Calculated properties

According to r²SCAN with HSE06 band edges, the v_{Y} defect in 2H delafossite YCuO2 (remark: further charges may be stable) has a (2−/3−) level relative to the valence band maximum of 1.60 eV and a (2−/3−) level's depth below the conduction band minimum of 2.35 eV.

According to HSE06, the v_{O} defect in Ga2GeO5 in Pnnm (at (x, y, z) = (0.07, 0.14, 0), Wyckoff 4g) (remark: further charges may be stable; The perfect crystal gains by a distortion that a defect or a carrier set off in another calculation, so it is probably unstable at 0 K, and these numbers are for the undistorted form) has a (2+/0) level relative to the valence band maximum of 3.40 eV and a (2+/0) level's depth below the conduction band minimum of 1.08 eV.

According to r²SCAN with HSE06 band edges, the La_{Ca} defect in CaY2S4 in Pnma (remark: further charges may be stable) has a (1+/0) level relative to the valence band maximum of 2.43 eV and a (1+/0) level's depth below the conduction band minimum of 0.03 eV.

According to r²SCAN with HSE06 band edges, interstitial Te in Ge(TeO3)2 in P21/c (remark: further charges may be stable) has a (0/2−) level relative to the valence band maximum of 4.85 eV and a (0/2−) level's depth below the conduction band minimum of 0.53 eV.

According to HSE06, the Ga_{Ca} defect in Ca3Ga2P4 in C2/c (site multiplicity 4, Wyckoff letter e, coordinates 0 0.1 0.25) (remark: further charges may be stable) has a (1+/0) level relative to the valence band maximum of 0.59 eV, a (1+/0) level's depth below the conduction band minimum of 1.09 eV, a (0/1−) level relative to the valence band maximum of 0.65 eV and a (0/1−) level's depth below the conduction band minimum of 1.04 eV.

At the DD-RSH-CAM level, the F_{O} defect in xenotime yttrium phosphate in I4_1/amd shows a (1+/1−) level relative to the valence band maximum of 6.35 eV and a (1+/1−) level's depth below the conduction band minimum of 3.69 eV.

According to r²SCAN with HSE06 band edges, S vacancy in MgHgZn2S4 in I-42m has a (2+/0) level relative to the valence band maximum of 1.07 eV and a (2+/0) level's depth below the conduction band minimum of 1.60 eV.

At the HSE06 level, the Li_{Zn} defect in ordered ZnSe0.875S0.125 in F-43m (site multiplicity 16, Wyckoff letter e, coordinates 0.62 0.62 0.62) shows a (0/1−) level relative to the valence band maximum of 0.12 eV and a (0/1−) level's depth below the conduction band minimum of 2.35 eV.

According to HSE06, interstitial S in Sb2S3 in C2/m has a (2+/0) level relative to the valence band maximum of 0.47 eV, a (2+/0) level's depth below the conduction band minimum of 1.14 eV, a (0/2−) level relative to the valence band maximum of 1.10 eV and a (0/2−) level's depth below the conduction band minimum of 0.50 eV.

According to DD-RSH-CAM, the F_{Te} defect in Zn3TeSe2 in Cc has a (1+/1−) level relative to the valence band maximum of 2.02 eV and a (1+/1−) level's depth below the conduction band minimum of 0.79 eV.

According to HSE06, the Cl_{O} defect in Mg5ZnO6 in C2/m (crystallographic position 8j, x/a = 0.25, y/b = 0.17, z/c = 0.25) has a (1+/0) level relative to the valence band maximum of 5.46 eV and a (1+/0) level's depth below the conduction band minimum of 0.04 eV.

At the HSE06 level, Mg on Al's site next to Sc on Al's site in wurtzite AlN in P63mc shows a (0/1−) level relative to the valence band maximum of 0.70 eV and a (0/1−) level's depth below the conduction band minimum of 4.90 eV.

At the HSE06 level, B on Si's site next to Mg on Si's site in 4H-SiC in P63mc (remark: B_Si–Mg_Si can rearrange into a lower defect) shows a (2−/3−) level relative to the valence band maximum of 2.09 eV and a (2−/3−) level's depth below the conduction band minimum of 1.05 eV.

At the PBE0 level, a F_{O}-N_{i} pair in m-hafnia (remark: F_O–N_i(-2) can rearrange into a lower defect; F_O–N_i can rearrange into a lower defect; at or just beyond a band edge in HSE06) shows a (2−/4−) level relative to the valence band maximum of 6.18 eV and a (2−/4−) level's depth below the conduction band minimum of 0.27 eV.

At the HSE06 level, the Sn_{In} defect in InGaS3 in Cmc2_1 shows a (1+/0) level relative to the valence band maximum of 2.01 eV, a (1+/0) level's depth below the conduction band minimum of 0.76 eV, a (0/1−) level relative to the valence band maximum of 2.14 eV and a (0/1−) level's depth below the conduction band minimum of 0.63 eV.

At the HSE06 level, the As_{i} defect in SrMg2As2 in P-3m1 (remark: further charges may be stable) shows a (0/1−) level relative to the valence band maximum of 1.07 eV and a (0/1−) level's depth below the conduction band minimum of 0.88 eV.

According to HSE06, the H_{i} defect in AgIn3P2Te2 in P-4m2 has a (1+/0) level relative to the valence band maximum of 0.72 eV and a (1+/0) level's depth below the conduction band minimum of 0.00 eV.

According to r²SCAN with HSE06 band edges, Sb vacancy in Sr2YSbO6 in P21/c (remark: further charges may be stable) has a (3+/2+) level relative to the valence band maximum of 0.95 eV, a (3+/2+) level's depth below the conduction band minimum of 4.83 eV, a (2+/1+) level relative to the valence band maximum of 1.74 eV, a (2+/1+) level's depth below the conduction band minimum of 4.03 eV, a (1+/1−) level relative to the valence band maximum of 1.92 eV and a (1+/1−) level's depth below the conduction band minimum of 3.85 eV.

At the HSE06 level, the Mg_{i} defect in ordered Mg0.5Zn0.5O in R-3m (remark: further charges may be stable) shows a (2+/1+) level relative to the valence band maximum of 4.40 eV, a (2+/1+) level's depth below the conduction band minimum of 0.07 eV, a (1+/0) level relative to the valence band maximum of 4.45 eV and a (1+/0) level's depth below the conduction band minimum of 0.02 eV.

According to DD-RSH-CAM, C vacancy in Al5C3N in P63mc (site 2b at 1/3 2/3 0.98) (remark: further charges may be stable) has a (2+/1+) level relative to the valence band maximum of 1.50 eV, a (2+/1+) level's depth below the conduction band minimum of 0.39 eV, a (1+/0) level relative to the valence band maximum of 1.63 eV and a (1+/0) level's depth below the conduction band minimum of 0.26 eV.

According to HSE06, the H_{i} defect in Y6WO12 in R-3 has a (1+/0) level relative to the valence band maximum of 3.58 eV, a (1+/0) level's depth below the conduction band minimum of 0.96 eV, a (0/1−) level relative to the valence band maximum of 3.74 eV and a (0/1−) level's depth below the conduction band minimum of 0.80 eV.

According to HSE06, the La_{Sr} defect in SrMgB2O5 in P2_1/c has a (1+/1−) level relative to the valence band maximum of 5.40 eV and a (1+/1−) level's depth below the conduction band minimum of 1.22 eV.

At the r²SCAN with HSE06 band edges level, the H_{i} defect in gallium iodate in P6_3 shows a (1+/1−) level relative to the valence band maximum of 3.25 eV and a (1+/1−) level's depth below the conduction band minimum of 1.65 eV.

According to HSE06, S on N's site next to a vacancy of N in BN in F-43m (remark: S_N–v_N can rearrange into a lower defect; at or just beyond a band edge in HSE06) has a (3+/2+) level relative to the valence band maximum of -0.22 eV and a (3+/2+) level's depth below the conduction band minimum of 6.02 eV.

At the DD-RSH-CAM level, the Br_{Te} defect in InSiTe in R-3m shows a (1+/0) level relative to the valence band maximum of 0.90 eV and a (1+/0) level's depth below the conduction band minimum of 0.02 eV.

According to r²SCAN with HSE06 band edges, the Sb_{i} defect in Tb3Cu3Sb4 in I-43d (remark: further charges may be stable; 4f levels left out) has a (1+/0) level relative to the valence band maximum of 0.57 eV and a (1+/0) level's depth below the conduction band minimum of 0.01 eV.

At the HSE06 level, a La_{Zr}-Sr_{Zr} pair in baddeleyite (zirconium dioxide) (remark: the host may rearrange around La_Zr–Sr_Zr(-1)) shows a (1−/3−) level relative to the valence band maximum of 1.73 eV and a (1−/3−) level's depth below the conduction band minimum of 3.48 eV.

According to DD-RSH-CAM, the Sn_{In} defect in Ag2InGaTe4 in I-4 has a (1+/0) level relative to the valence band maximum of 1.05 eV, a (1+/0) level's depth below the conduction band minimum of 0.36 eV, a (0/1−) level relative to the valence band maximum of 1.34 eV and a (0/1−) level's depth below the conduction band minimum of 0.07 eV.

At the r²SCAN with HSE06 band edges level, the Li_{Sr} defect in SrCu2GeSe4 in Ama2 shows a (0/1−) level relative to the valence band maximum of 0.09 eV and a (0/1−) level's depth below the conduction band minimum of 1.61 eV.

According to HSE06, the N_{Te} defect in TlLuTe2 in R-3m has a (0/1−) level relative to the valence band maximum of 0.00 eV and a (0/1−) level's depth below the conduction band minimum of 0.96 eV.

According to r²SCAN with HSE06 band edges, the F_{O} defect in Mg2CdO3 in P-3m1 (crystallographic site 1b, atomic coordinates (0, 0, 0.5)) (remark: further charges may be stable) has a (1+/0) level relative to the valence band maximum of 3.62 eV and a (1+/0) level's depth below the conduction band minimum of 0.03 eV.

At the r²SCAN with HSE06 band edges level, Al on Ge's site in Cu2CdGeSeS3 in Cm shows a (0/1−) level relative to the valence band maximum of 0.07 eV and a (0/1−) level's depth below the conduction band minimum of 1.34 eV.